DFT results

Q: What does harmonic transition-state theory on r2SCAN+rVV10//rev-vdW-DF2 give for *CH3OH → *CH2OH + *H on Mo(110) predosed with iodine to 6.2 atoms nm⁻² (1.12 nm² cell) (remark: the same calculation in rev-vdW-DF2 missed its lab check on clean surfaces' barriers)?
A: The log10 k_fwd (s⁻¹) at 200 °C is 1.7, the log10 k_fwd (s⁻¹) at 300 °C is 3.5, the log10 k_fwd (s⁻¹) at 400 °C is 4.8, the log10 of the reverse reaction rate per site in s⁻¹ at unit coverages and 300 °C is 3.8 and the log10 γ (reaction probability per gas-phase collision with the surface, no blocking by the layer, 300 °C) is -8.3.

Q: What does harmonic transition-state theory on rev-vdW-DF2 give for the reaction SiBrCl3* → SiCl3* + Br* on Si-terminated HfSi(210) (axes b < c < a) (remark: this method missed its lab check on barriers; the path may rise further; only an estimate, as no saddle converged)?
A: The log10 k_fwd (s⁻¹) at 200 °C is 11.2, the log10 k_fwd (s⁻¹) at 300 °C is 11.4, the log10 k_fwd (s⁻¹) at 400 °C is 11.6, the log10 of the reverse reaction rate per site in s⁻¹ at unit coverages and 300 °C is -8.5 and the log10 γ at 300 °C, γ = reaction probability per gas-surface collision is 0.0.

Task: estimate the harmonic transition-state theory on optB88-vdW//rev-vdW-DF2 result for the reaction Ni(dmap)2* → Ni(CH3N(CH3)CH2C(CH3)O)(dmap)* + H* on Al-terminated NiAl(100) (dmap: 1-dimethylamino-2-propoxide) (remark: the same calculation in rev-vdW-DF2 missed its lab check on barriers; a bond is so stretched that an adsorbate may be little more than its pieces; the barrier may be too low, as DFT didn't follow the whole path).
Answer: log10 k_fwd (s⁻¹) at 200 °C 2.7, log10 k_fwd (s⁻¹) at 300 °C 4.6 and log10 k_fwd (s⁻¹) at 400 °C 5.9

Q: What does harmonic transition-state theory on optB88-vdW//rev-vdW-DF2 give for the reaction CC(O)CHC(O)O* → OC(O)CHCO* + C* on Pt(111) (remark: the same calculation in rev-vdW-DF2 missed its lab check on barriers)?
A: The log10 k_fwd (s⁻¹) at 200 °C is 6.8, the log10 k_fwd (s⁻¹) at 300 °C is 8.0, the log10 k_fwd (s⁻¹) at 400 °C is 8.8 and the log10 of the reverse reaction rate per site in s⁻¹ at unit coverages and 300 °C is 3.3.